| compound | space group | theory | density of states at the Fermi level [per eV per atom] |
|---|---|---|---|
| TaPd6Ag | P4/mmm | r2SCAN | 0.58 |
| GdCdSn<sub>2</sub> | P4/mmm, no. 123 | r2SCAN | 0.38 |
| Ti<sub>6</sub>Ir<sub>5</sub>Ga | C2/m, no. 12 | r2SCAN | 0.25 |
| La<sub>6</sub>BiSb<sub>3</sub>Te<sub>2</sub> | C2/m, no. 12 | r²SCAN+rVV10 | 0.38 |
| Mg2NbIn4 | I4/mmm | r2SCAN | 0.46 |
| Li<sub>3</sub>Pt<sub>2</sub>As | I4<sub>1</sub>/amd, no. 141 | r2SCAN | 0.24 |
| MoRuP | P-62m, no. 189 | r2SCAN | 0.63 |
| V<sub>12</sub>Ge<sub>3</sub>P | Pmmm, no. 47 | r2SCAN | 1.23 |
| MnSb3 | Im-3 | r²SCAN+rVV10 | 0.41 |
| Pd20Sb7 | R-3 | r2SCAN | 0.34 |
| Fe<sub>6</sub>Ni<sub>5</sub>Rh | Cmmm, no. 65 | r2SCAN | 0.70 |
| Pt6Cu5Si | Immm | r2SCAN | 0.35 |